First-principles data

V9Fe4B2 (Cmmm, no. 65)
functional: DFT (r2SCAN)
ΔEf: -0.29 eV per atom